compound	space group	system	functional	density of states within about 0.4 eV of the Fermi energy [states/eV per atom]
MAX-phase Ta2GaC	-	tin substitutional on tantalum (Sn(Ta)), substitution level 1/16	DFT (r2SCAN)	0.347
Au3Zn	R-3m	Pt substituting for Au (next to 9 Au and 3 Zn), 3.7% Pt	r2SCAN+SOC	0.278
Ca2LaYIr2Zn2	C2	-	OFR2	0.629
Hf3CP	Cmcm	boron substitutional on carbon (B(C)), substitution level 1/6	hybrid DFT (HSE06)	0.311